First-principles data

crystal & symmetry & method & valence-band separation Ev1 − Ev2 [eV] \\
\hline
Li2S2O6·2H2O & Pnma & r2SCAN+rVV10 & 0.00 \\
Cs2SeI6 & Fm-3m & r2SCAN+rVV10 & 0.00 \\
Ba3SnO4 & Pmn21 & DFT (r2SCAN) & 0.00 \\
CsLi2P & R-3m & r2SCAN+rVV10 & 0.00 \\
Rb2SrCl4 & Pbam & r2SCAN+rVV10 & 0.00 \\
HfGeSe3 & Pnma & r2SCAN+rVV10 & 0.00 \\
Se2F & P1 & r2SCAN+rVV10 & 1.39 \\
C13H12ClNO2 & P-1 & r2SCAN+rVV10 & 0.21 \\
C10H8BiCl3N2 & P-1 & r2SCAN+rVV10 & 0.05 \\
TiS2 & P6_3/mmc & r2SCAN+rVV10 & 0.00 \\
Rb2TlInCl4 & P2/m & r2SCAN+rVV10 & 0.73 \\
Sr2SnSe4 & P2_1/c & r2SCAN+rVV10 & 0.07 \\